Simulation summary

Si–N bond cleavage by aqueous HF2⁻ in the silicon nitride cluster model SiF3-NH2, 3 further explicit waters, etchant at 1 mol/L, associative path by r2SCAN-D4/SMD//B3LYP-D4 (remark: this method missed its lab check; another path, with a much lower barrier, may be taken instead; ωB97M-V's Si-N barriers are far below those from measured etch rates) => Gibbs energy of activation at 25 °C taken as the largest increase from the reactants or any preceding minimum 49.5 kJ mol⁻¹, log10 of the pseudo-first-order Eyring rate constant per bond in s⁻¹ at 25 °C and 1 mol/L etchant 4.1
reaction SiH2(OH)-SiF3 + H2O (Si-Si cleavage, aqueous, Si cluster model), 3 further explicit waters, in pure water, an alternative to the lowest path found, associative path by DLPNO-CCSD(T)/CBS//B3LYP-D4 plus ωB97M-V/SMD solvation (remark: this method missed its lab check; the vibrations don't confirm a saddle) => Gibbs energy of activation at 25 °C taken as the largest increase from the reactants or any preceding minimum 75.5 kJ mol⁻¹
aqueous reaction of water with the SiO2 model cluster SiF3-OSi(OH)F2 that breaks the Si–O bond, 3 further explicit waters, in pure water, an alternative to the lowest path found, associative path by LC-ωPBE-D3(BJ)/SMD//B3LYP-D4 (remark: this method missed its lab check; rough, as a constrained structure stands in for a saddle) => Gibbs energy of activation at 25 °C taken as the largest increase from the reactants or any preceding minimum 31.8 kJ mol⁻¹
the aqueous cleavage of the Si-Si bond of SiH(SiH3)(OH)-SiH3 (a cluster model of silicon) by water, 3 further explicit waters, in pure water, associative path by r2SCAN-D4/SMD//B3LYP-D4 (remark: this method missed its lab check) => Gibbs energy of activation at 25 °C taken as the largest increase from the reactants or any preceding minimum 99.6 kJ mol⁻¹, log10 of the pseudo-first-order Eyring rate constant per bond in s⁻¹ at 25 °C in pure water -4.7
the aqueous cleavage of the Si-O bond of Si(OH)3-OSi(OH)3 (a cluster model of SiO2) by water (helped by H2SO4), 3 further explicit waters, etchant at 1 mol/L, its parts already together, an alternative to the lowest path found, associative path by PBE0-D3(BJ)/SMD//B3LYP-D4 (remark: this method missed its lab check) => Gibbs energy of activation at 25 °C taken as the largest increase from the reactants or any preceding minimum 78.8 kJ mol⁻¹
cleavage of the Si–O bond by aqueous HF2⁻ in the Si(OSiH3)2F-OSiH3 cluster model of SiO2, 3 further explicit waters, etchant at 1 mol/L, associative path by PBE0-D3(BJ)/SMD//B3LYP-D4 (remark: this method missed its lab check; B3LYP-D4 and ωB97M-V disagree, so the saddle may be misplaced) => Gibbs energy of activation at 25 °C taken as the largest increase from the reactants or any preceding minimum 60.7 kJ mol⁻¹, log10 of the pseudo-first-order Eyring rate constant per bond in s⁻¹ at 25 °C and 1 mol/L etchant 2.2
the aqueous cleavage of the Si-N bond of Si(NHSiH3)2F-NHSiH3 (a cluster model of silicon nitride) by H3PO4 with H3O⁺, 3 further explicit waters, etchant at 1 mol/L, its parts already together, associative path by ωB97M-V/C-PCM//B3LYP-D4 (remark: this method missed its lab check; ωB97M-V's Si-N barriers are far below those from measured etch rates) => Gibbs energy of activation at 25 °C taken as the largest increase from the reactants or any preceding minimum 26.1 kJ mol⁻¹, log10 of the Eyring rate constant per bond (s⁻¹) at 25 °C and 1 M preassociated etchant 8.2
the aqueous cleavage of the B-N bond of B(OH)2-NHBH2 (a cluster model of boron nitride) by HF with H3O⁺, 3 further explicit waters, etchant at 1 mol/L, its parts already together, associative path by LC-ωPBE-D3(BJ)/SMD//B3LYP-D4 (remark: this method missed its lab check) => Gibbs energy of activation at 25 °C taken as the largest increase from the reactants or any preceding minimum 64.3 kJ mol⁻¹, log10 of the Eyring rate constant per bond (s⁻¹) at 25 °C and 1 M preassociated etchant 1.5
aqueous cleavage of the Sn-O bond of Sn(OH)3-OSn(OH)2CH3 (a cluster model of a tin-oxo resist) by F⁻, 3 further explicit waters, etchant at 1 mol/L, a path on which the metal first binds the new group by ωB97M-V/C-PCM//B3LYP-D4 (remark: this method missed its lab check; the metal has fewer neighbors than in many solids, so may react far more easily than its film; the metal may hold too few waters; ωB97M-V's barriers on metals are below measured ones; forms with a further bridge, which can be much lower, were left out) => Gibbs energy of activation at 25 °C taken as the largest increase from the reactants or any preceding minimum 52.9 kJ mol⁻¹, log10 of the pseudo-first-order Eyring rate constant per bond in s⁻¹ at 25 °C and 1 mol/L etchant 3.5
cleavage of the Si–Ge bond by aqueous OH⁻ in the Si(GeH3)F2-GeH3 cluster model of SiGe, 3 further explicit waters, etchant at 1 mol/L, an alternative to the lowest path found, associative path by PBE0-D3(BJ)/SMD//B3LYP-D4 (remark: this method missed its lab check; rough, as a constrained structure stands in for a saddle; ωB97M-V's barriers for Ge and SiGe are far above those from measured etch rates) => Gibbs energy of activation at 25 °C taken as the largest increase from the reactants or any preceding minimum 45.2 kJ mol⁻¹
the aqueous cleavage of the Si-C bond of Si(OH)F2-CH3 (a cluster model of a low-k organosilicate) by HF, 3 further explicit waters, etchant at 1 mol/L, an alternative to the lowest path found, associative path by PBE0-D3(BJ)/SMD//B3LYP-D4 (remark: this method missed its lab check) => Gibbs energy of activation at 25 °C taken as the largest increase from the reactants or any preceding minimum 144.1 kJ mol⁻¹
Si–Si bond scission by HF2⁻ in water for the silicon model cluster Si(SiH3)F2–SiH3, 3 further explicit waters, etchant at 1 mol/L, an alternative to the lowest path found, associative path by ωB97M-V/SMD//B3LYP-D4 (remark: this method missed its lab check; the vibrations don't confirm a saddle) => Gibbs energy of activation at 25 °C taken as the largest increase from the reactants or any preceding minimum 56.6 kJ mol⁻¹